DFT results

Q: What does HSE06+D3(BJ) give for Bi4Ge3O12 in I4/mmm (+1.5% strain applied along the [110] axis)?
A: The absorption edge at α = 10 μm⁻¹ is 4.815 eV, the reflectivity at 589 nm is 16.62 %, the n(589 nm) is 2.376, the k at 589 nm is 0.000, the n(193 nm) is 2.981 and the k at 193 nm is 1.711.
When unstrained Bi4Ge3O12 (I-43d) is measured, the refractive index is 2.15 (298 K).

Task: estimate the DFT (PBEsol) result for SrSnO3 in P4/mbm.
Answer: absorption edge at α = 10 μm⁻¹ 3.390 eV, reflectivity at 589 nm 15.38 %, n(589 nm) 2.291, k at 589 nm 0.007, n(193 nm) 2.373 and k at 193 nm 0.874

Q: What does HSE06 hybrid DFT give for Y2SiCrO8 in I-4 (at p = 4 GPa)?
A: The absorption edge at α = 10 μm⁻¹ is 2.283 eV, the reflectivity at 589 nm is 21.71 %, the n(589 nm) is 2.737, the k at 589 nm is 0.136, the n(193 nm) is 1.893 and the k at 193 nm is 0.740.

Task: estimate the r²SCAN+rVV10 result for TaReTe4 in Pmmn.
Answer: absorption edge at α = 10 μm⁻¹ 1.082 eV, reflectivity at 589 nm 42.13 %, n(589 nm) 4.357, k at 589 nm 1.191, n(193 nm) 1.517 and k at 193 nm 2.129